Calculated properties

Task: estimate the r2SCAN result for a tin(II) sulfide(001) slab in P212121, #19 (t_film = 13.9 Å) (remark: doubtful: the cells may differ in a second way, such as a distortion that only some of them made, so their differences needn't come from the stated change).
Answer: E_vac − E_VBM 4.8 eV
As measured, SnS (Pnma) has an ionisation energy of 4.71 eV (single crystal, 300 K, XPS).

Task: estimate the r2SCAN+rVV10 result for a MgMn2F6(0001) slab in R-3, #148 (t_film = 10.1 Å).
Answer: E_vac − E_VBM 6.4 eV